First-principles data

| formula | symmetry | system | theory | remark | result |
|---|---|---|---|---|---|
| hexagonal CrMnP<sub>2</sub> | P6<sub>3</sub>/mmc | in the unit cell of MnWP<sub>2</sub> | PBEsol+SOC | - | DOS near E<sub>F</sub> (about ±0.2 eV) 0.697 states/eV per atom; largest atomic spin magnetic moment 1.919 μ_B; largest magnitude of the atomic orbital moment μ<sub>L</sub> 0.003 μ_B |
| tetragonal CuFeC<sub>5</sub>N<sub>6</sub>O | I4mm | biaxially strained by +1.6% in the (110) plane | DFT-r2SCAN | - | out-of-plane strain normal to (110) -0.456 % |
| PtRh3Al4 | Im-3m | - | RPA@PBEsol | doubtful: it includes the strain energy of another functional's geometry | enthalpy of formation -1.04 eV atom⁻¹ |
| triclinic Pb<sub>2</sub>ZnMg<sub>3</sub>S<sub>4</sub>Se<sub>2</sub> | P1 | in the unit cell of Mg<sub>3</sub>ZnCd<sub>2</sub>S<sub>4</sub>Se<sub>2</sub> | GW (G0W0 from r2SCAN) | - | theoretical bandgap 2.90 eV |
| rhombohedral Cd<sub>2</sub>SiGeO<sub>6</sub> | R3 | - | DFT-PBEsol | - | cell volume per atom 10.9 Å³/atom |
| hexagonal Pd<sub>2</sub>NiCo | P-6m2 | - | DFT (LDA) | - | net magnetization 0.81 μ_B/atom |
| monoclinic V<sub>2</sub>MnS<sub>2</sub>Se<sub>2</sub> | C2/m | moments aligned ↑↑↓ | HSE12s | - | net magnetization 0.40 μ_B/atom |
| monoclinic Ni<sub>2</sub>PdCoSi<sub>4</sub> | Pm | ε<sub>biax</sub> = +3% in the (001) plane, all other strains zero | PET-MAD-S 1.6 (machine-learned potential) | doubtful: the cell isn't fully relaxed | elastic strain energy 25.87 meV per atom; ⟨σ<sub>∥</sub>⟩ (tension positive) 10.11 GPa |
| tetragonal PbZr | I4<sub>1</sub>/amd | - | PBEsol+SOC | - | theoretical bandgap 0.00 eV |
| monoclinic Sn<sub>4</sub>H<sub>8</sub>N<sub>2</sub>S<sub>2</sub> | C2/c | - | DFT (LDA) | - | hole conductivity effective mass (directional harmonic mean) 2.789 m_e |
| orthorhombic Ni<sub>2</sub>CaO<sub>3</sub> | Pmmn | in the unit cell of CaCu<sub>2</sub>O<sub>3</sub> | DFT-HSE06 | - | net magnetization 0.00 μ_B/atom |
| β-germanium nitride | - | - | PBEsol+D3(BJ) | - | theoretical bandgap 2.33 eV |
| rhombohedral AgCoW<sub>2</sub>Nb<sub>4</sub> | R-3m | - | DFT-r2SCAN | - | calculated density 11.32 g/cc; nearest-neighbor distance averaged over all atoms 2.728 angstrom; unit-cell parameter a 4.542 angstrom; c lattice constant 22.32 angstrom; mean Ag-site bond distance (CN = 8) 2.828 angstrom |
| hexagonal PtMn<sub>5</sub> | P-62m | - | SevenNet-l3i5 (machine-learned potential) | - | cell volume per atom 11.9 Å³/atom |
| rhombohedral BiBa<sub>4</sub>O<sub>6</sub> | R-3c | biaxially strained by -2.4% in the (10-10) plane | DFT-HSE06 | - | DOS near E<sub>F</sub> (about ±0.4 eV) 0.227 states/eV per atom; elastic strain energy 10.12 meV per atom; ⟨σ<sub>∥</sub>⟩ (tension positive) -3.711 GPa |
| trigonal ZnMg<sub>5</sub>S<sub>4</sub>Te<sub>2</sub> | P3m1 | - | DFT-PBEsol | - | bulk modulus K 50 GPa |
| orthorhombic BiNa<sub>2</sub>K | Pmmn | - | DFT-PBEsol | - | frequency of the lowest Γ-point optical mode (negative values denote imaginary frequencies) 34.37 cm⁻¹ |
| trigonal TaW<sub>3</sub>S<sub>2</sub>Se<sub>4</sub>Te<sub>2</sub> | P3m1 | ordering with P3m1 symmetry, 4% of pairs unlike | DFT (LDA) | - | DOS near E<sub>F</sub> (about ±0.4 eV) 0.233 states/eV per atom |
| triclinic C<sub>18</sub>H<sub>10</sub>Cl<sub>2</sub> | P-1 | at 2 GPa | r2SCAN+D3(BJ) | - | frequency of the lowest Γ-point optical mode (negative values denote imaginary frequencies) 30.67 cm⁻¹ |
| rhombohedral BiAu<sub>2</sub>TlCl<sub>6</sub> | R-3 | - | DFT-PBEsol | doubtful: it relaxed to a cell whose proportions differ from the given one's by over 8% | effective mass of electrons 0.44 m_e |
| trigonal Sc<sub>6</sub>AsN<sub>5</sub> | P31m | ε<sub>biax</sub> = +1% in the (0001) plane, all other strains zero | DFT-PBEsol | - | elastic strain energy 2.591 meV per atom; ⟨σ<sub>∥</sub>⟩ (tension positive) 2.931 GPa |
| tetragonal AlInZrNb | P4mm | - | MVS | - | DOS near E<sub>F</sub> (about ±0.2 eV) 0.518 states/eV per atom |
| Ag9Al5Zn | R3 | - | DFT-HSE06 | - | DOS near E<sub>F</sub> (about ±0.4 eV) 0.258 states/eV per atom |
| orthorhombic Ni<sub>4</sub>VTa | Pmmn | - | mTASK | - | DOS near E<sub>F</sub> (about ±0.4 eV) 0.488 states/eV per atom |